First-principles data

PBEsol+U+SOC run on Eu2BiSb2 (No. 71), +2% axial strain in the [010] direction finished: net moment = 2.79 μB/atom